DFT results

| compound | symmetry | system | theory | remark | result | lab value |
|---|---|---|---|---|---|---|
| SbB3O6 | C2 | - | LDA | - | computed direct band gap 4.399 eV | - |
| ordered CaAg4Zn0.5Hg0.5 | P-6m2, No. 187 | - | PET-MAD-S 1.6 (machine-learned potential) | without LO-TO splitting | highest optical phonon frequency at Γ 223 cm^-1 | - |
| Al4CS4 | Cmc2_1, No. 36 | - | HSE | - | Γ-point frequency of the computational cell's topmost phonon branch 743.3 cm^-1 | - |
| SnNiScLi | F-43m, No. 216 | - | rVV10 | - | electron effective mass 1.18 m_e | - |
| Al2Co2Ti | I4/mmm, No. 139 | - | optB86b-vdW | - | formation enthalpy -0.33 eV atom⁻¹ | - |
| ordered Cd0.25Zn0.75O | P-4m2, No. 115 | - | PET-OMat-S (machine-learned potential) | - | min. optical phonon freq. at Γ (imag. as negative) 67.07 cm^-1 | - |
| FeZr2Ge | P2_1/m, No. 11 | - | GGA-PBEsol | without LO-TO splitting | highest optical phonon frequency at Γ 249 cm^-1 | - |
| AuKCsP | P2_1/m, No. 11 | at 1 GPa | r²SCAN | doubtful | mean clamped-ion dielectric constant 6.339; long-wavelength refractive index n∞ averaged over polarisation directions 2.518 | - |
| AuRb2Cs2I2Cl | P2/m, No. 10 | - | GGA-PBEsol | doubtful | electron effective mass 0.64 m_e | - |
| K2TaNbO6 | Imm2 | -2% biaxial strain in the (010) plane | HSE | doubtful: the cell's symmetry or starting geometry may have kept it from a lower structure | computed direct band gap 3.175 eV | - |
| VNb4TaC3 | P3m1, No. 156 | - | PET-OMat-S (machine-learned potential) | - | average volume per atom 13.7 Å³/atom | - |
| Mn2CdZnO4 | I-42m | - | r²SCAN | not the ground state | average volume per atom 13.6 Å³/atom | - |
| BiYMn2O6 | R3, No. 146 | - | r2SCAN+rVV10 | - | net magnetization 0.80 μ_B/atom | - |
| CdAs2 | I4_122, No. 98 | -1.6% uniaxial strain along [110] | GGA-PBEsol | - | computed band gap Eg 0.15 eV | unstrained CdAs2 (I4122): band gap 1.0 eV (approximate value, crystalline) |
| AgTi2 | I4/mmm, No. 139 | -1% uniaxial strain along [001] | GGA-PBEsol | - | min. optical phonon freq. at Γ (imag. as negative) 133.9 cm^-1 | - |
| AlBa2Si3 | Imm2, No. 44 | - | optB88-vdW | - | formation enthalpy -0.35 eV atom⁻¹ | - |
| ordered In0.5Ga0.5S0.5Te0.5 | P-3m1, No. 164 | - | PBEsol+D3 | without LO-TO splitting | highest optical phonon frequency at Γ 280 cm^-1 | - |
| FeCu2Zn4 | I4/mmm | - | LDA | doubtful: it includes the strain energy of another functional's geometry | formation enthalpy 0.16 eV atom⁻¹ | - |
| Al5PtMoNb | Pmm2, No. 25 | - | r²SCAN | - | formation enthalpy -0.52 eV atom⁻¹ | - |
| ZnSnPb2Se4 | Pm, No. 6 | - | r²SCAN | without LO-TO splitting | highest optical phonon frequency at Γ 208 cm^-1 | - |
| SnCu2Ni | P4/mmm, No. 123 | - | GGA-PBEsol | - | computed band gap Eg 0.00 eV | - |
| HfPt2S2Se4 | Cm | - | PET-OMAD-S+D3(BJ) (machine-learned potential) | doubtful: it relaxed to a cell whose proportions differ from the given one's by over 8%; without LO-TO splitting | highest optical phonon frequency at Γ 350 cm^-1 | - |
| Sn3S2Te4 | P3m1, No. 156 | on the lattice of Zr3S2Te4 | r2SCAN+rVV10 | - | electronic density of states near the Fermi level (within about 0.2 eV) 0.289 states/eV per atom | - |
| Ni8Al3C | P422 | - | HSE | - | formation enthalpy -0.01 eV atom⁻¹ | - |